Simulation summary

## K3Li2RuF9 [P-3m1]
r2SCAN results
electron density of states mass: 25 m_e
effective density of conduction states at 300 K: 3.1e+21 per cm³
distance to the next conduction band of its spin: 0.00 eV
distance to the conduction bottom of the other spin: 1.83 eV
hole mass: 27 m_e
hole density of states mass: 15 m_e

## monoclinic CuF6GaTl [C2, no. 5]
r2SCAN results
electron density of states mass: 13 m_e
effective density of conduction states at 300 K: 1.2e+21 per cm³
distance to the next conduction band of its spin: 3.03 eV
distance to the conduction bottom of the other spin: 2.92 eV
hole mass: 40 m_e
hole density of states mass: 16 m_e

## rhombohedral CrMg2O8V3 [R-3, no. 148]
r2SCAN+U results
electron density of states mass: 13 m_e
effective density of conduction states at 300 K: 1.1e+21 per cm³
distance to the next conduction band of its spin: 0.00 eV
distance to the conduction bottom of the other spin: 0.72 eV
hole mass: 7.2 m_e
hole density of states mass: 8.5 m_e

## hexagonal F2Ho2OSe [P63/m, no. 176]
r2SCAN results
electron density of states mass: 5.0 m_e
effective density of conduction states at 300 K: 2.8e+20 per cm³
distance to the next conduction band: 0.00 eV
hole mass: 1.1 m_e
hole density of states mass: 4.9 m_e
effective density of valence states at 300 K: 2.8e+20 per cm³